An O atom (bonded to 3 In and 1 Zn; 3.94 Å from the defect) at interstitial H (charge -1; as a hydroxyl; nearest metals In at 2.5 Å, In at 2.5 Å, In at 2.7 Å, Zn at 2.8 Å and In at 2.9 Å) in amorphous In-Zn-O with In:Zn = 1:1 was studied in LAK on r²SCAN geometries (remark: such values missed their lab check; a learned potential made the glass; it may ionize in a larger cell; metals trap two of the electrons, and in HSE06 such forms are almost never as stable as charge +1), where its quadrupole coupling C_Q of ¹⁷O equals -1.97 MHz.
Nitrogen trapped by the aluminum vacancy in NbAl3 (I4/mmm) (the lowest of the inequivalent Al sites, N next to 3 Al and 2 Nb, including the vacancy's formation, N taken from NH3 with release of H2, removed Al referred to the pure element) was studied in RPBE on rescaled r²SCAN geometries (remark: not checked against measurements), where its solution energy (without zero-point energy) equals 2.74 eV and its solution energy (with zero-point energy from r2SCAN) equals 2.33 eV.
Within PBEsol + Landauer transport, Cl solute at the Σ5 (310)[001] STGB in bcc W (substituting for W, 1.26 solute atoms per nm²) (remark: the same calculation in r2SCAN missed its lab check on pure metals' clean boundaries; may not be converged) is found to have a specific resistance added to the clean boundary's of 0.21 fΩ m², a specific resistance of 1.24 fΩ m², a mean electron reflection probability of 54.1 % and a Landauer conductance per area of 0.4367 ×10¹⁵ S/m².
the F-decorated V_O near the interface between amorphous SiO2 and the (-201) face of β-Ga2O3 (1.0 Å into the β-Ga2O3 from interface 1) was studied in r²SCAN (remark: one site in one model; one charge is only metastable; the same calculation in HSE06 missed its lab check), where its transition level above valence band of β-Ga2O3 (+1/0) equals 3.17 eV and its transition level above valence band of β-Ga2O3 (0/-1) equals 3.58 eV.
Within rev-vdW-DF2, an ordered monolayer of the phosphonic acid C7H9O3P (R-PO(OH)2 → RPO3H* + ½ H2, R = benzyl) on unmodified platinum (111) (remark: this kind of calculation missed its lab check; at one density or more, includes a rearrangement of the surface) is found to have a packing density with the lowest energy per molecule (out of 3.75, 4.28 and 5) of 3.75 molecules/nm².
A complex of Si replacing Ge and As replacing Ge in rutile GeO2 (charge 0, spin 1/2, about C2v symmetry, nucleus: O with 2 Ge at 1.86 to 1.88 Å and 1 As at 1.95 Å, 1.95 Å from the atom with the most spin, mean of 2 alike) was studied in HSE (remark: this charge is never the stable one), where its isotropic ¹⁷O hyperfine coupling a equals -116 MHz, its axial ¹⁷O hyperfine coupling b (A∥ = a + 2b) equals -11.3 MHz, its quadrupole coupling eQVzz/h of ¹⁷O equals 8.15 MHz, its field-gradient asymmetry η equals 0.19, its net spin on the atom (in its Voronoi cell) equals 0.073 electrons and its net s spin on the atom (in its PAW sphere) equals 0.013 electrons.
Fe on Mg's site in MgO (Fm-3m) (charge +2, spin 2, about D4h symmetry, nucleus: Mg with 6 O at 2.06 to 2.14 Å, 3.01 Å from the atom with the most spin, mean of 4 alike) was studied in DD-PBE0 on HSE06 geometries (remark: the isotropic part lacks core polarization), where its isotropic ²⁵Mg hyperfine coupling a equals -0.36 MHz and its axial ²⁵Mg hyperfine coupling b (A∥ = a + 2b) equals -0.19 MHz.
An O atom (bonded to 3 In and 1 Ga; 3.08 Å from the defect) at an O vacancy with one H 2.2 Å away (charge -1; as H on metal; the missing O was bonded to 1 In, 1 Ga and 2 Zn; the metals nearest to the vacant site are Ga at 1.7 Å, Zn at 1.8 Å, Zn at 2.3 Å, In at 2.4 Å and Zn at 2.9 Å) in amorphous InGaZnO4 quenched at 3 K/ps was studied in r²SCAN (remark: not checked against measurements; a learned potential made the glass; metals trap two of the electrons, and in HSE06 such forms are almost never as stable as charge +1; without the cell's charged background, about 0.2 eV higher per unit of positive charge; with the core hole its sign may differ), where its initial-state O 1s binding-energy shift (relative to its element's mean in the defect-free film) equals 0.07 eV and its initial-state O 1s binding-energy shift (relative to the same atom without the defect) equals -0.14 eV.
H* on Co/Si-terminated CoSi(100) bearing 15.4 H* per nm² (1.17 nm² cell) was studied in RPBE//rev-vdW-DF2 (remark: the same calculation in rev-vdW-DF2 missed its lab check on clean surfaces), where its formation energy (against H2(g)) equals 0.20 eV and its change in adsorption energy from the clean surface (positive if weaker) equals 0.31 eV.
a Ge monovacancy in the vicinity of the Si0.5Ge0.5(001)/SiO2 interface with Si0.5Ge0.5 epitaxially strained to Si (2.0 Å into the Si0.5Ge0.5 from interface 2, at a site bonded to 1 Ge + 3 Si) was studied in HSE (remark: one site in one model; the defect moves or rebonds away from this site; this method missed its lab check), where its isotropic Ge-73 hyperfine coupling of the atom with the most spin (charge state +1) equals -79.2 MHz.
Within HSE, a complex of a H interstitial defect and N replacing O in ferroelectric orthorhombic HfO2 (charge +1, spin 1/2, on the O site with 3 Hf at a mean 2.10 Å, about C1 symmetry, nucleus: Hf with 6 O at 2.03 to 2.25 Å and 1 N at 2.22 Å, 2.22 Å from the atom with the most spin) (remark: this charge is never the stable one; the electron may be partly the host's own) is found to have a net spin on the atom (in its Voronoi cell) of -0.005 electrons and a net d spin on the atom (in its PAW sphere) of -0.007 electrons.
Ru replacing Si in 4H-SiC (P63mc) (on the hexagonal site of Si, net spin 0 μB at charge 0 and 1 μB at charge -1) was studied in HSE, where its mass-weighted displacement ΔQ between the charge states (0/-1) equals 0.57 amu^½ Å and its largest displacement of an atom between the charge states (0/-1) equals 0.08 Å.